Pt3CrO8 in P6_3mc, No. 186 / r2SCAN / shear modulus: 69.9 GPa / Young's modulus (Y): 181 GPa / Poisson coefficient: 0.29 / crystal density: 9.20 g cm⁻³ / bulk modulus: 136 GPa / elastic anisotropy index Aᵁ: 0.37